Simulation summary

TiMoCN (space group P3m1, no. 156), vanadium atom occupying a Mo lattice site, sublattice concentration 1/9; GGA-PBEsol; electronic density of states near the Fermi level (within about 0.4 eV): 0.651 states/eV per atom
InGaAlSb3 (100) surface (space group Imm2, no. 44), t_film = 8.9 Å; GGA-PBEsol; E_surf: 0.5 J/m^2
Mg2Ti3O8 (space group P63mc, no. 186); GGA-PBE; theoretical widest gap in the density of states around E_F: 2.803 eV; theoretical occupied-unoccupied gap: 2.803 eV
B2 PtAl (110) surface (space group Pm-3m, no. 221), t_film = 10.9 Å; WC; electronic density of states near the Fermi level (within about 0.2 eV): 0.402 states/eV per atom
SnSi2Ge3 (space group P3m1), (11-20) surface, 4.1 Å film, hydrogen-capped; WC; ionisation energy: 4.9 eV
In4AlSb5 (space group Cm); SevenNet-l3i5 (machine-learned potential); Debye temperature from elastic constants: 162.6 K
W2Se3Te (space group C2/m, no. 12), sheet, 2 layers thick; vdW-DF-cx; ionisation energy: 4.6 eV
YIn3N4 (space group Pmmm, no. 47), Pb_In center (site 1 of 2), x_Pb = 16.7%; GGA-PBEsol; cell length a: 3.379 angstrom; length of lattice vector b: 4.787 angstrom; length of lattice vector c: 6.676 angstrom; average bond length at the dopant site (6 nearest neighbors): 2.430 angstrom; lattice volume change on a per-atom basis: 3.607 %
GaAl3P3As (space group Cm, no. 8), V_P^{×} center (next to 2 Al and 2 Ga), (001) biaxial strain ε = -1% (indexed on the ordered crystal's axes), 32 atoms per cell; DFT-LDA; theoretical widest gap in the density of states around E_F: 0.651 eV; theoretical occupied-unoccupied gap: 0.000 eV
WRuN (100) surface (space group P4/nmm, no. 129), t_film = 7.0 Å; r²SCAN; E_surf: 2.8 J/m^2
boron nitride (BN) (space group Fmm2, no. 42), sheet, 1-layer; GGA-PBE; electron affinity: 1.2 eV [observed: BN (cubic, F-43m): electron affinity = -0.3 eV]
MnFeNi2 (space group I-4m2, no. 119); GGA-PBE; V/N: 12 A^3/atom
3C-gallium phosphide (110) surface, t_film = 3.8 Å; PBE+SOC; electron affinity: 3.7 eV [observed: electron affinity = 3.45 eV (single crystal, (110) face, cleaved surface, approximate preliminary value, photoemission)]
CoCu (100) surface (space group C2/m, no. 12), t_film = 4.0 Å; r²SCAN; total magnetic moment per atom: 0.9 μB per atom
In3AsSb2 (11-20) surface (space group P-3m1, no. 164), t_film = 8.2 Å; PBEsol+D3(BJ); work function φ: 4.5 eV
NbMoSe4 (space group Pmmn, no. 59), sheet, 1-layer; PBE+D3(BJ); electronic density of states near the Fermi level (within about 0.2 eV): 0.682 states/eV per atom
Si2CGe (11-20) surface (space group P3m1, no. 156), t_film = 3.5 Å; optB88-vdW (remark: doubtful: it includes the strain energy of another functional's geometry); E_surf: 0.4 J/m^2
Hf2CN (space group Pmmn, no. 59); PET-OMAD-S (machine-learned potential); E_form: -1.6 eV/atom
PtNi3GeSi (space group P3m1, no. 156), Pd_Pt center (10-fold site), x_Pd = 25%; GGA-PBE; electronic density of states near the Fermi level (within about 0.4 eV): 0.483 states/eV per atom
Ga2TeSe (space group R3m, no. 160), sheet, 3 layers thick; PBEsol+D3(BJ) (remark: doubtful); ionisation energy: 4.6 eV
FeB-type titanium monosilicide (010) surface, t_film = 7.2 Å; LDA (VWN) (remark: doubtful: it includes the strain energy of another functional's geometry); E_surf: 2.3 J/m^2
Cd3MgSe4 (space group R-3m, no. 166), Mg_i^{×} center, relative to the pure elements, supercell of 32 atoms; TPSS (remark: doubtful: it includes the strain energy of another functional's geometry); E_f: 0.4 eV
Zn4Se3Te (space group P3m1); r²SCAN; E_form: -0.7 eV/atom
cubic calcium titanate (space group Pm-3m, no. 221); DFT-LDA; theoretical E_gap: 1.9 eV [observed: CaTiO3 (orthorhombic, Pnma): band gap = 3.6 eV]